Calculated properties

| Formula | Symmetry | System | Functional | Electronic DOS in a window of about ±0.4 eV centered on the Fermi energy [states/eV per atom] |
|---|---|---|---|---|
| TaWMo2Si8 | Pmmm | In dopant on a Si site (next to 4 Mo, 5 Si and 1 Ta), 12.5% In | revTPSS | 0.302 |